First-principles data

1. VCd$_{28}$Li$_3$Se$_{32}$ (space group No. 111): r2SCAN meta-GGA rigidity modulus 14 GPa, Young modulus 37 GPa